{"compound": "C2/m β-Ga2O3 with 1.67% Bi substitution on the Ga sublattice (6.3×10²⁰ dopants/cm³)", "system": "neutral impurity under periodic boundary conditions, site surrounded by 6 O, cell held at the undoped r2SCAN lattice, without spin-orbit coupling", "method": "r2SCAN", "remark": "not checked against measurements", "doping-induced shift of the lowest level of the split conduction band edge [eV]": -1.790, "spectral weight (split conduction band edge, lowest level) [%]": 14, "dopant-induced shift of the second-lowest CBM sublevel [eV]": 0.177, "unfolded spectral weight of the second-lowest component of the split conduction band minimum [%]": 85}
{"compound": "InSb:S (F-43m, N_S = 4.5×10²⁰ cm⁻³, 3.12% of Sb sites)", "system": "ordered neutral dopants, r2SCAN+rVV10 lattice parameters of the pristine host, spin-orbit coupling neglected", "method": "TASK on r2SCAN geometries", "remark": "not checked against measurements", "doping-induced shift of the lowest level of the split conduction band edge [eV]": -0.216, "spectral weight (split conduction band edge, lowest level) [%]": 88, "dopant-induced shift of the second-lowest CBM sublevel [eV]": 0.573, "unfolded spectral weight of the second-lowest component of the split conduction band minimum [%]": 9}
{"compound": "Si:Se (Fd-3m, [Se] = 7.7×10²⁰ cm⁻³, 1.56% of Si sites)", "system": "periodic neutral impurities, r2SCAN lattice of the undoped host, spin-orbit coupling neglected", "method": "TASK on r2SCAN geometries", "remark": "not checked against measurements; its carriers are neither clearly free nor bound; the conduction band edge is ill-defined", "doping-induced shift of the lowest level of the split conduction band edge [eV]": -0.302, "spectral weight (split conduction band edge, lowest level) [%]": 49, "dopant-induced shift of the second-lowest CBM sublevel [eV]": 0.001, "unfolded spectral weight of the second-lowest component of the split conduction band minimum [%]": 23, "doping-induced shift of the third-lowest sublevel of the split conduction band edge [eV]": 0.277, "weight of the third-lowest level split from the CBM [%]": 25}
{"compound": "Si:O (Fd-3m, [O] = 7.7×10²⁰ cm⁻³, 1.56% of Si sites)", "system": "neutral dopants in a periodic supercell, undoped r2SCAN lattice parameters, C2v site symmetry, without SOC", "method": "HSE06 on r2SCAN geometries", "remark": "not checked against measurements", "doping-induced shift of the lowest level of the split conduction band edge [eV]": 0.026, "spectral weight (split conduction band edge, lowest level) [%]": 86, "dopant-induced shift of the second-lowest CBM sublevel [eV]": 0.180, "unfolded spectral weight of the second-lowest component of the split conduction band minimum [%]": 9}
{"compound": "Ru-doped 2H-MoS2 (P63/mmc) with 4.17% of Mo sites substituted (7.7×10²⁰ cm⁻³)", "system": "bulk vdW solid, neutral dopant array, undoped-host lattice parameters from r2SCAN+rVV10, site point group mm2, SOC off", "method": "LAK on r2SCAN+rVV10 geometries", "remark": "not checked against measurements; another form is close in energy, and other methods may prefer it", "doping-induced shift of the lowest level of the split conduction band edge [eV]": -0.174, "spectral weight (split conduction band edge, lowest level) [%]": 12, "dopant-induced shift of the second-lowest CBM sublevel [eV]": 0.020, "unfolded spectral weight of the second-lowest component of the split conduction band minimum [%]": 63, "doping-induced shift of the third-lowest sublevel of the split conduction band edge [eV]": 0.125, "weight of the third-lowest level split from the CBM [%]": 9}
{"compound": "c-BN:Ge (F-43m) with Ge_N on 6.25% of N sites, 5.3×10²¹ cm⁻³", "system": "neutral dopant in a -43m configuration, repeated periodically, cell clamped at the dopant-free r2SCAN lattice, SO coupling ignored", "method": "r2SCAN", "remark": "not checked against measurements; another form is close in energy, and other methods may prefer it; its carriers are neither clearly free nor bound", "dopant-induced shift of the lowest split conduction-band-edge level in the minority spin channel [eV]": -0.080, "spectral wt. (lowest CB-edge sublevel, minority spin) [%]": 29, "energy shift on doping of the second-lowest component of the split conduction band minimum in the minority-spin channel [eV]": 0.222, "share of the conduction-band-edge spectral weight in its second-lowest split component (minority spin) [%]": 64}
{"compound": "P63mc 4H-SiC with 6.25% O occupancy of the Si sublattice (3.0×10²¹ cm⁻³)", "system": "uncharged dopants in a regular array, each on a quasi-cubic site next to 4 carbon atoms, r2SCAN lattice as before doping, mirror-only site symmetry, SOC ignored", "method": "r2SCAN", "remark": "not checked against measurements; the structure may be peculiar to so small a cell; another form is close in energy, and other methods may prefer it", "doping-induced shift of the lowest level of the split conduction band edge [eV]": 0.018, "spectral weight (split conduction band edge, lowest level) [%]": 24, "dopant-induced shift of the second-lowest CBM sublevel [eV]": 0.252, "unfolded spectral weight of the second-lowest component of the split conduction band minimum [%]": 27, "doping-induced shift of the third-lowest sublevel of the split conduction band edge [eV]": 0.371, "weight of the third-lowest level split from the CBM [%]": 12}
{"compound": "Se-doped GaSb (F-43m, 6.25% of Sb sites substituted, 1.1×10²¹ cm⁻³)", "system": "ordered neutral dopants, r2SCAN+rVV10 lattice parameters of the pristine host, spin-orbit coupling neglected", "method": "r2SCAN", "remark": "not checked against measurements", "doping-induced shift of the lowest level of the split conduction band edge [eV]": -0.381, "spectral weight (split conduction band edge, lowest level) [%]": 84, "dopant-induced shift of the second-lowest CBM sublevel [eV]": 0.758, "unfolded spectral weight of the second-lowest component of the split conduction band minimum [%]": 10}
{"compound": "substitutionally Te-doped InAlP2 (P-4m2, 1.56% of P sites, 3.4×10²⁰ cm⁻³)", "system": "neutral dopants arranged periodically in an ordered alloy, fixed undoped r2SCAN cell, without spin-orbit interaction", "method": "TASK on r2SCAN geometries", "remark": "not checked against measurements", "doping-induced shift of the lowest level of the split conduction band edge [eV]": -0.120, "spectral weight (split conduction band edge, lowest level) [%]": 46, "dopant-induced shift of the second-lowest CBM sublevel [eV]": 0.007, "unfolded spectral weight of the second-lowest component of the split conduction band minimum [%]": 50}
{"compound": "P63mc 4H-SiC with 6.25% Cd occupancy of the Si sublattice (3.0×10²¹ cm⁻³)", "system": "ordered array of neutral impurities on hexagonal (h) sites, 4 nearest-neighbor C, pure host's r2SCAN lattice, local symmetry 3m, spin-orbit coupling neglected", "method": "LAK on r2SCAN geometries", "remark": "not checked against measurements; another form is close in energy, and other methods may prefer it; the conduction band edge is ill-defined", "dopant-induced shift of the lowest split conduction-band-edge level in the minority spin channel [eV]": -0.011, "spectral wt. (lowest CB-edge sublevel, minority spin) [%]": 22, "energy shift on doping of the second-lowest component of the split conduction band minimum in the minority-spin channel [eV]": 0.184, "share of the conduction-band-edge spectral weight in its second-lowest split component (minority spin) [%]": 26, "shift on doping of the third-lowest level of the split conduction band edge (minority spin) [eV]": 0.520, "spectral weight of the third-lowest component of the split conduction band edge, spin minority [%]": 31}
{"compound": "Cl-doped 2H-MoSe2 (P63/mmc) with 2.08% of Se sites substituted (6.7×10²⁰ cm⁻³)", "system": "bulk layered host, neutral dopants in periodic supercell geometry, lattice held at undoped r2SCAN+rVV10 values, site sym. 3m, w/o SOC", "method": "HSE06 on r2SCAN+rVV10 geometries", "remark": "not checked against measurements; another form is close in energy, and other methods may prefer it; the conduction band edge is ill-defined", "energy shift upon doping of the lowest majority-spin level of the split conduction band minimum [eV]": -0.164, "spectral weight of the lowest level arising from conduction-band-edge splitting in the majority-spin channel [%]": 31, "energy change from undoped to doped crystal for the second-lowest majority-spin sublevel of the conduction band minimum [eV]": -0.003, "w2 of the split conduction band minimum (majority spin) [%]": 67}
{"compound": "HfS2 (P-3m1) with V on 4.17% of the Hf sites (6.2×10²⁰ cm⁻³)", "system": "bulk layered crystal, periodic array of neutral dopants, at the undoped r2SCAN+rVV10 lattice, no spin-orbit coupling", "method": "LAK on r2SCAN+rVV10 geometries", "remark": "not checked against measurements", "energy shift upon doping of the lowest majority-spin level of the split conduction band minimum [eV]": 0.051, "spectral weight of the lowest level arising from conduction-band-edge splitting in the majority-spin channel [%]": 73, "energy change from undoped to doped crystal for the second-lowest majority-spin sublevel of the conduction band minimum [eV]": 0.219, "w2 of the split conduction band minimum (majority spin) [%]": 9}
{"compound": "heavily thallium-doped AlN (P63mc, 2.78% of the aluminum replaced, 1.3×10²¹ dopant atoms/cm³)", "system": "periodic neutral impurities, r2SCAN lattice of the undoped host, spin-orbit coupling neglected", "method": "TASK on r2SCAN geometries", "remark": "not checked against measurements; the conduction band edge is ill-defined", "doping-induced shift of the lowest level of the split conduction band edge [eV]": -1.277, "spectral weight (split conduction band edge, lowest level) [%]": 37, "dopant-induced shift of the second-lowest CBM sublevel [eV]": 0.375, "unfolded spectral weight of the second-lowest component of the split conduction band minimum [%]": 61}
{"compound": "Tc-doped 2H-MoTe2 (P63/mmc) with 4.17% of Mo sites substituted (5.4×10²⁰ cm⁻³)", "system": "bulk vdW solid, neutral dopant array, undoped-host lattice parameters from r2SCAN+rVV10, site point group mm2, SOC off", "method": "TASK on r2SCAN+rVV10 geometries", "remark": "not checked against measurements; another form is close in energy, and other methods may prefer it", "energy shift upon doping of the lowest majority-spin level of the split conduction band minimum [eV]": -0.086, "spectral weight of the lowest level arising from conduction-band-edge splitting in the majority-spin channel [%]": 54, "energy change from undoped to doped crystal for the second-lowest majority-spin sublevel of the conduction band minimum [eV]": 0.054, "w2 of the split conduction band minimum (majority spin) [%]": 23}
{"compound": "diamond (Fd-3m structure) in which arsenic substitutes for 1.56% of the carbon atoms (2.8×10²¹ impurities per cubic centimeter)", "system": "periodic neutral impurities, r2SCAN lattice of the undoped host, spin-orbit coupling neglected", "method": "TASK on r2SCAN geometries", "remark": "not checked against measurements", "doping-induced shift of the lowest level of the split conduction band edge [eV]": -0.311, "spectral weight (split conduction band edge, lowest level) [%]": 51, "dopant-induced shift of the second-lowest CBM sublevel [eV]": -0.099, "unfolded spectral weight of the second-lowest component of the split conduction band minimum [%]": 47}
{"compound": "F-doped 2H-MoTe2 (P63/mmc) with 2.08% of Te sites substituted (5.4×10²⁰ cm⁻³)", "system": "bulk layered host, neutral dopants in periodic supercell geometry, lattice held at undoped r2SCAN+rVV10 values, site sym. m, w/o SOC", "method": "TASK on r2SCAN+rVV10 geometries", "remark": "not checked against measurements; another form is close in energy, and other methods may prefer it; the conduction band edge is ill-defined", "energy shift upon doping of the lowest majority-spin level of the split conduction band minimum [eV]": -0.039, "spectral weight of the lowest level arising from conduction-band-edge splitting in the majority-spin channel [%]": 17, "energy change from undoped to doped crystal for the second-lowest majority-spin sublevel of the conduction band minimum [eV]": 0.024, "w2 of the split conduction band minimum (majority spin) [%]": 71}
{"compound": "2H-MoSe2 (P63/mmc) with Fe on 4.17% of the Mo sites (6.7×10²⁰ cm⁻³)", "system": "bulk layered crystal, periodic array of neutral dopants, at the undoped r2SCAN+rVV10 lattice, site symmetry mm2, no spin-orbit coupling", "method": "TASK on r2SCAN+rVV10 geometries", "remark": "not checked against measurements; another form is close in energy, and other methods may prefer it", "energy shift upon doping of the lowest majority-spin level of the split conduction band minimum [eV]": -0.026, "spectral weight of the lowest level arising from conduction-band-edge splitting in the majority-spin channel [%]": 36, "energy change from undoped to doped crystal for the second-lowest majority-spin sublevel of the conduction band minimum [eV]": 0.051, "w2 of the split conduction band minimum (majority spin) [%]": 39, "doping-induced energy shift of the 3rd-lowest sublevel of the split conduction band edge, majority spin [eV]": 0.175, "majority-spin weight of the third-lowest level split from the CBM [%]": 14}
{"compound": "substitutionally Te-doped InAlP2 (P-4m2, 3.12% of P sites, 6.8×10²⁰ cm⁻³)", "system": "neutral dopants arranged periodically in an ordered alloy, fixed undoped r2SCAN cell, without spin-orbit interaction", "method": "r2SCAN", "remark": "not checked against measurements", "doping-induced shift of the lowest level of the split conduction band edge [eV]": -0.172, "spectral weight (split conduction band edge, lowest level) [%]": 44, "dopant-induced shift of the second-lowest CBM sublevel [eV]": 0.026, "unfolded spectral weight of the second-lowest component of the split conduction band minimum [%]": 50}
{"compound": "heavily molybdenum-doped ZnO (P63mc, 6.25% of the zinc replaced, 2.6×10²¹ dopant atoms/cm³)", "system": "periodic array of neutral dopants, undoped r2SCAN lattice, site symmetry m, no SOC", "method": "r2SCAN", "remark": "not checked against measurements; another form is close in energy, and other methods may prefer it", "energy shift upon doping of the lowest majority-spin level of the split conduction band minimum [eV]": -0.187, "spectral weight of the lowest level arising from conduction-band-edge splitting in the majority-spin channel [%]": 76, "energy change from undoped to doped crystal for the second-lowest majority-spin sublevel of the conduction band minimum [eV]": 0.039, "w2 of the split conduction band minimum (majority spin) [%]": 15}
{"compound": "3C-SiC (F-43m) with Zn on 3.12% of the C sites (1.5×10²¹ cm⁻³)", "system": "periodic array of neutral dopants, at the undoped r2SCAN lattice, no spin-orbit coupling", "method": "TASK on r2SCAN geometries", "remark": "not checked against measurements", "dopant-induced shift of the lowest split conduction-band-edge level in the minority spin channel [eV]": -0.063, "spectral wt. (lowest CB-edge sublevel, minority spin) [%]": 30, "energy shift on doping of the second-lowest component of the split conduction band minimum in the minority-spin channel [eV]": 0.198, "share of the conduction-band-edge spectral weight in its second-lowest split component (minority spin) [%]": 64}
{"compound": "AlP:Te (F-43m, N_Te = 7.6×10²⁰ cm⁻³, 3.12% of P sites)", "system": "periodic neutral impurities, r2SCAN lattice of the undoped host, spin-orbit coupling neglected", "method": "r2SCAN", "remark": "not checked against measurements", "doping-induced shift of the lowest level of the split conduction band edge [eV]": -0.197, "spectral weight (split conduction band edge, lowest level) [%]": 33, "dopant-induced shift of the second-lowest CBM sublevel [eV]": 0.012, "unfolded spectral weight of the second-lowest component of the split conduction band minimum [%]": 66}
{"compound": "Br-doped 2H-MoTe2 (P63/mmc) with 1.56% of Te sites substituted (4.1×10²⁰ cm⁻³)", "system": "bulk layered host, neutral dopants in periodic supercell geometry, lattice held at undoped r2SCAN+rVV10 values, site sym. 3m, w/o SOC", "method": "TASK on r2SCAN+rVV10 geometries", "remark": "not checked against measurements; another form is close in energy, and other methods may prefer it; the conduction band edge is ill-defined", "energy shift upon doping of the lowest majority-spin level of the split conduction band minimum [eV]": -0.096, "spectral weight of the lowest level arising from conduction-band-edge splitting in the majority-spin channel [%]": 35, "energy change from undoped to doped crystal for the second-lowest majority-spin sublevel of the conduction band minimum [eV]": -0.032, "w2 of the split conduction band minimum (majority spin) [%]": 50, "doping-induced energy shift of the 3rd-lowest sublevel of the split conduction band edge, majority spin [eV]": 0.112, "majority-spin weight of the third-lowest level split from the CBM [%]": 9}
{"compound": "C-doped GaSb (F-43m, 6.25% of Sb sites substituted, 1.1×10²¹ cm⁻³)", "system": "ordered neutral dopants, r2SCAN+rVV10 lattice parameters of the pristine host, spin-orbit coupling neglected", "method": "HSE06 on r2SCAN geometries", "remark": "not checked against measurements", "doping-induced shift of the lowest level of the split conduction band edge [eV]": -0.445, "spectral weight (split conduction band edge, lowest level) [%]": 81, "dopant-induced shift of the second-lowest CBM sublevel [eV]": 1.526, "unfolded spectral weight of the second-lowest component of the split conduction band minimum [%]": 10}
{"compound": "Ge:Be (Fd-3m, [Be] = 6.8×10²⁰ cm⁻³, 1.56% of Ge sites)", "system": "periodic arrangement of neutral dopant atoms, undoped bulk r2SCAN cell dimensions, without spin-orbit coupling, E_CBM evaluated at L", "method": "LAK on r2SCAN geometries", "remark": "not checked against measurements", "doping-induced shift of the lowest level of the split conduction band edge [eV]": 0.067, "spectral weight (split conduction band edge, lowest level) [%]": 86, "dopant-induced shift of the second-lowest CBM sublevel [eV]": 0.290, "unfolded spectral weight of the second-lowest component of the split conduction band minimum [%]": 11}
{"compound": "heavily sulfur-doped 4H-SiC (P6_3mc) with 1.56% silicon-site substitution (7.6×10²⁰ cm⁻³)", "system": "dopants neutral and periodically repeated, site with 4 C nearest neighbours (hexagonal), cell held at the undoped r2SCAN lattice, Wyckoff site symmetry m, SOC off", "method": "r2SCAN", "remark": "not checked against measurements; another form is close in energy, and other methods may prefer it", "doping-induced shift of the lowest level of the split conduction band edge [eV]": -0.147, "spectral weight (split conduction band edge, lowest level) [%]": 15, "dopant-induced shift of the second-lowest CBM sublevel [eV]": -0.029, "unfolded spectral weight of the second-lowest component of the split conduction band minimum [%]": 30, "doping-induced shift of the third-lowest sublevel of the split conduction band edge [eV]": 0.012, "weight of the third-lowest level split from the CBM [%]": 16}
{"compound": "BP (F-43m) with C on 3.12% of the B sites (1.3×10²¹ cm⁻³)", "system": "periodic array of neutral dopants, at the undoped r2SCAN lattice, no spin-orbit coupling", "method": "LAK on r2SCAN geometries", "remark": "not checked against measurements", "doping-induced shift of the lowest level of the split conduction band edge [eV]": -0.170, "spectral weight (split conduction band edge, lowest level) [%]": 74, "dopant-induced shift of the second-lowest CBM sublevel [eV]": 0.025, "unfolded spectral weight of the second-lowest component of the split conduction band minimum [%]": 19}
{"compound": "Cl-doped 2H-WS2 (P63/mmc) with 2.08% of S sites substituted (7.7×10²⁰ cm⁻³)", "system": "bulk layered host, neutral dopants in periodic supercell geometry, lattice held at undoped r2SCAN+rVV10 values, site sym. 3m, w/o SOC", "method": "LAK on r2SCAN+rVV10 geometries", "remark": "not checked against measurements; another form is close in energy, and other methods may prefer it; its carriers are neither clearly free nor bound", "energy shift upon doping of the lowest majority-spin level of the split conduction band minimum [eV]": -0.281, "spectral weight of the lowest level arising from conduction-band-edge splitting in the majority-spin channel [%]": 22, "energy change from undoped to doped crystal for the second-lowest majority-spin sublevel of the conduction band minimum [eV]": -0.098, "w2 of the split conduction band minimum (majority spin) [%]": 16, "doping-induced energy shift of the 3rd-lowest sublevel of the split conduction band edge, majority spin [eV]": -0.047, "majority-spin weight of the third-lowest level split from the CBM [%]": 25}